DFT results

* SiO2 in the SSZ-35 (STF) framework at 8 bar and 360 K, Cl2, no co-adsorbates: our DFT code (PBE-D4) heat of adsorption Q_ads 37.0 kJ mol⁻¹, guest diffusion barrier 2.62 RT, common logarithm of the Henry constant in mmol per gram per bar 1.73
* AlAsO4 with the LAU topology at 380 K and 3 bar, Cl2, no co-adsorbates: VASP (PBE-TS) heat of adsorption Q_ads 44.2 kJ mol⁻¹, guest diffusion barrier 2.55 RT
* ATS-type BPO4 at 325 K and 3.5 bar, CF4 alone: VASP (PBE-TS) heat of adsorption Q_ads 37.0 kJ mol⁻¹, guest diffusion barrier 0.782 RT, common logarithm of the Henry constant in mmol per gram per bar 1.93
* CAN-GaPO4 (290 K, 8 bar), CF4, no co-adsorbates: VASP (PBE-TS) heat of adsorption Q_ads 42.7 kJ mol⁻¹, guest diffusion barrier 0.218 RT